DFT results

Mn2HSBr (space group I4mm) was studied in a test of r2SCAN+rVV10's magnetic order (no splitting calculated) (remark: not an altermagnet, but too close in energy to one to be ranked), where its mean altermagnetic spin-splitting energy calculated with the HSE06 hybrid functional equals 0.000 eV.
Mo5Ge3 (space group I4/mcm) (no spin) was studied in DFT (r2SCAN), where its density ρ equals 9.64 g/cm3, its atomization energy per atom equals 5.08 eV/atom and its total DOS at the Fermi energy equals 0.531 per eV per atom.